DFT results

With ωB97X-D3(BJ), we obtain for gaseous NiCl⁺ (triplet, cation of: nickel monochloride) a Hirshfeld charge of the nickel atom of 0.92 e, a Hirshfeld charge of the chlorine atom of 0.08 e, a Hirshfeld spin population on the Ni atom of 1.57 and a Hirshfeld spin population on the Cl atom of 0.43.

Calculations on the ligand transfer F* + GaCl3 → Cl* + GaFCl2, which hands Cl to the added Al atom (originally bonded to 5 F) on AlF$_3$/α-AlF$_3$(01$\bar{1}$2) with one AlF$_3$ unit added (1.92 nm² cell) with r2SCAN+rVV10 yield a r(Cl–Al) for the newly formed bond, product of 2.06 Å.

With HSE06 on r2SCAN geometries, we obtain for a Zn atom (bonded to 4 O at 1.96 to 2.10 Å) in a-InGaZnO$_4$ cooled at a rate of 270 × 10¹² K/s (defect-free, quenched sample 8) (remark: such values missed their lab check; a learned potential made the glass) a nuclear quadrupole coupling constant C_Q of ⁶⁷Zn of -23.0 MHz.

Calculations on a C atom (bonded to 3 H and Pt; 6.3 Å above the adsorbate-free surface's top heavy atom) of intact adsorbed Pt(MeCp)Me3 on Si-terminated bare CoSi$_2$(111) surface (outermost trilayer Si-Co-Si) (coverage 0.91 per nm²) with r2SCAN ΔSCF on r2SCAN+rVV10 geometries (remark: not checked against measurements) yield an initial-state part of the C 1s shift (relative to C bonded to 3 H and Pt in gaseous Pt(MeCp)Me3, after adding the adsorbate-free surface's work function) of 2.22 eV.

With r2SCAN+rVV10, we obtain for the reaction APTES → C9H22NO3Si* + H* (by C-H scission; APTES = (3-aminopropyl)triethoxysilane) on clean tungsten (110) surface (1.13 nm² cell) a transition-state Bader charge of the reacting W atom of 0.18 e, a transition-state Bader charge of the reacting C atom of -1.00 e and a transition-state Bader charge of the reacting H atom of -0.14 e.

With HSE06, we obtain for N on Ga's site in wurtzite GaN (P63mc) (charge -1, spin 1/2, about Cs symmetry, nucleus: Ga with 4 N at 1.85 to 1.97 Å, 3.65 Å from the atom with the most spin, mean of 2 alike) (remark: the isotropic part lacks core polarization) an isotropic hf interaction constant a of ⁶⁹Ga of -9.29 MHz and a dipolar hyperfine coupling T(⁶⁹Ga) (A∥ = A$_{iso}$ + 2T) of -0.36 MHz.

Calculations on SiF4 adsorbed on Ir(111) with RPBE//rev-vdW-DF2 (remark: the same calculation in rev-vdW-DF2 missed its lab check) yield a binding energy to the surface (negative if bound) of 0.12 eV and a reaction energy to form it from the gases HF, SiH$_4$ and H$_2$ of -4.51 eV.

With PBEsol, we obtain for interfacial Ni in the Mo(110)/Ti-TiN(111) coincidence interface (Ti-terminated TiN) (one solute atom per 0.98 nm², matched at 14:13 surface cells, rotated by 0.8°, TiN strained by 0.2% and -2.7%) (remark: the same calculation in r2SCAN missed its lab check; an idealized interface, with no sites tried inside the TiN) a Rice-Wang change in cleavage work per impurity atom (negative when embrittling), impurity left on the Mo side of the cleaved interface of -0.38 eV.

With PBEsol ΔSCF on r2SCAN+rVV10 geometries, we obtain for a Cl atom (in Cl3Hf; bonded to Hf; accepting an H bond from O; one of 3 alike) of the adsorbed product of the step O-H* + HfCl4 → O-HfCl3* + HCl on hydroxyl-terminated MgO(111) with 13.1 bridging OH groups per square nanometer (coverage 1.09 per nm²) (remark: not checked against measurements; the product may have lower forms) a ΔBE(Cl 2p3/2) vs. Cl bonded to Hf in HfCl$_4$(g) of -4.76 eV.

With rev-vdW-DF2, we obtain for the dissociation of Ta(NH$_3$)I$_4$* into Ta(NH$_2$)I$_4$* and H* on N-terminated ε-TaN(10$\bar{1}$1) (remark: this method puts whole depositions too far uphill) a reaction energy relative to isolated adsorbed species, without coadsorbate interactions of -1.25 eV.

With rev-vdW-DF2, we obtain for SiH2N(C(CH3)(NCH3))(CH3) adsorbed on Sc/Si-terminated ScSi(010) (axes c < a < b) (remark: the program warned about an electronic state) a N–Si bond length in the adsorbate of 2.00 Å and a maximum Si-H bond length within the adsorbate of 1.58 Å.

Calculations on a rhodium interstitial defect ($\mathrm{Rh_{i}}$) in beta-Si$_3$N$_4$ (P6$_3$/m) (net spin 0 μB at charge -1 and 1 μB at charge -2) with HISS (remark: one charge is never the lowest (negative U); from an extrapolated curve; such barriers missed their lab check, and real ones can be far lower) yield a nonradiative electron capture barrier in the Marcus approximation, charge state -1 before capture of 0.16 eV.

Calculations on a freestanding 0.21-nm-thick (100)-oriented thin film of orthorhombic Cu$_3$Al (Pmmn) (with the a axis shorter than b, 1 atomic layer) with r2SCAN (remark: not checked against measurements) yield an energy per atom relative to the bulk crystal at 0 K of 0.933 eV per atom and an excess energy per unit nominal surface area at 0 K of 1.30 J m-2.

Calculations on gas-phase bond cleavage in PHF$_2$⁻ yielding PF$_2$ + H⁻ with ωB97M-V//ωB97X-D3(BJ) (remark: not checked against measurements; the ion is at best metastable) yield an energy change on dissociation at 0 K of 2.38 eV.

With HSE06 (relaxed in HSE06), we obtain for O-vacancy defect in amorphous Ga$_2$O$_3$ (180-atom sample no. 5) (remark: a learned potential made the glass; not checked against measurements; the RPA puts such levels lower in energy; corrected for the glass's own relaxation) a +2/0 transition level depth below the conduction band edge, from the global-minimum site of each charge state of 0.23 eV.

Calculations on a 2-atom Ru cluster on bare monoclinic HfO2(-111) (lowest form found, unreacted with the surface) with HSE06+D3(BJ)//r2SCAN+rVV10 (remark: the same calculation in r2SCAN+rVV10 missed its lab check; rests on an intact structure that is metastable against reacting with the surface; the program warned about an electronic state) yield an average adatom–adatom binding energy per atom of the cluster, isolated-adatom reference (positive = attractive) of 0.72 eV and a binding energy of one atom to the rest of the adsorbed cluster, relative to an isolated adatom (positive if bound) of 1.44 eV.